[DFT (r2SCAN)] Sc4BiPTe2 [P2/m]: resistivity times mean free path along worst axis = 34.4 ×10⁻¹⁶ Ω m²
[DFT (r2SCAN)] Ag5Zn2F12 [C2/m]: elastic constant (C11) = 88.8 GPa, elastic constant (C12) = 54.7 GPa, elastic constant (C13) = 29.3 GPa, elastic constant (C22) = 108 GPa, elastic constant (C23) = 33.5 GPa, elastic constant (C33) = 55.7 GPa